We ran GGA-PBEsol on a (110)-oriented L10 NiPd surface (5.7-Å-thick slab) and found that its density of states within about 0.2 eV of the Fermi level is 1.747 states/eV per atom, its spin polarisation near the Fermi level is -65.92 % and its largest spin moment on one atom is 0.892 μB. We ran r2SCAN+SOC on a (010)-oriented CaGaPt surface [Pnma, #62] (4.4-Å-thick slab) and found that its work function is 2.6 eV. When AgBrGaN [R3m, #160] is calculated with GGA-PBEsol, the computed gap between filled and empty levels is 0.000 eV. When La_Mg (site 2 of 2) in CdMg2O4Zn [Cm, #8] (1 out of 8) is calculated with GGA-PBE, the lattice constant a is 12.37 Å, the lattice constant b is 3.436 Å, the lattice constant c is 5.977 Å, the mean distance from the doped site to its 4 nearest neighbours is 2.287 Å and the change in volume per atom is 4.335 %. We ran PBE+D4 on a 2D sheet of AlBr3 [C2/m, #12] (2L) and found that its ionization energy is 6.9 eV. When the (100) surface of HfO2 [P42/nmc] (5.4 Å film) is calculated with HSE06@PBE, the electron affinity is 1.7 eV. In experiments on HfO2 (phase not stated), the electron affinity is 2.5 eV. We ran Stillinger-Weber (force field) on Cd3HgTe4 [Cm] and found that its volume is 34 Å³/atom. We ran GFN1-xTB (tight binding) on v_Si (q = 0) (site 3 of 6) in ordered Ge0.4Si0.6 [Imm2, #44] (30 atoms per supercell) and found that its computed gap between filled and empty levels is 0.000 eV. We ran PET-OMat-S+D3(BJ) (machine-learned potential) on Br5Cl3NbTa [P1, #1] and found that its energy of formation is -1.3 eV/atom. We ran PBEsol+D3 on a 2D sheet of ordered SnS0.5Se1.5 [Cm, #8] (2L) and found that its hole mass (harmonic mean over directions) is 0.355 m_e. We ran LDA on N_i (q = 0) in Ag2Na [Fd-3m, #227] (24 atoms per supercell) and found that its density of states within about 0.4 eV of the Fermi level is 0.278 states/eV per atom. When ZrGeSi [F222] is calculated with GGA-PBE (remark: doubtful: it includes the strain energy of another functional's geometry), the energy of formation is -0.5 eV/atom. We ran PBE+D3(BJ) on Sb_Te (q = 0) (site 9 of 9) in BiSb5Te9 [P1, #1] (relative to the pure elements, supercell of 30 atoms) and found that its defect formation energy is 0.7 eV. When ordered Sn0.5Si0.5O2 [C2, #5] is calculated with LDA, the computed band gap is 2.3 eV. When a (11-20)-oriented AlAs2Ga2P surface [P3m1, #156] (8.0-Å-thick slab) is calculated with GGA-PBE, the mean distance to the nearest neighbour is 2.410 Å, the distance between the film's outermost nuclei is 6.623 Å and the shortest distance between two atoms is 2.340 Å. When MoN3TaW [P3m1, #156] is calculated with r2SCAN+rVV10, the density of states within about 0.4 eV of the Fermi level is 0.457 states/eV per atom. When AlIn5N6 [P3m1, #156] is calculated with GGA-PBE, the lattice constant a is 3.503 Å and the lattice constant c is 17.12 Å. When a (010)-oriented HfN3TiZr surface [Imm2, #44] (4.4-Å-thick slab) is calculated with r2SCAN+SOC (remark: doubtful: it includes the strain energy of another functional's geometry), the surface energy is 1.6 J/m2. When a (110)-oriented L10 FeNi surface (8.9-Å-thick slab) is calculated with GGA-PBE, the largest spin moment on one atom is 2.963 μB. When the (110) surface of orthorhombic tridymite (O2Si) [C222_1, #20] (4.4-Å-thick slab) is calculated with PBE0@PBE, the electron affinity is 2.0 eV. Measurements on O2Si (phase not stated) find an electron affinity of 0.9 eV. When CoCu [P-3m1] is calculated with MEAM (force field), the volume is 11 Å³/atom. When H_i (q = 0) in MoN2Ta [P3m1, #156] (32 atoms per supercell) is calculated with GGA-PBEsol, the largest shift of a host atom is 0.075 Å. When a sheet of Sb4Se3Te3 [Pm] (1 layer) is calculated with PBE+D3(BJ) (remark: doubtful), the hole mass (harmonic mean over directions) is 0.292 m_e. We ran r²SCAN on Al3AsInP2Sb [Pm, #6] and found that its energy of formation is -0.5 eV/atom.